Simulation summary

monoclinic zirconia, nitrogen incorporated on the oxygen sublattice adjacent to nitrogen incorporated on the oxygen sublattice (N(O)–N(O)), charge +2, spin 1, on the O site with 3 Zr at a mean 2.09 Å and the O site with 3 Zr at a mean 2.09 Å, about C1 symmetry, nucleus: Zr with 6 O at 2.08 to 2.26 Å and 1 N at 2.29 Å, 3.04 Å from the atom with the most spin; HSE (remark: the ground state is unsure); net f spin on the atom (in its PAW sphere) 0.001 electrons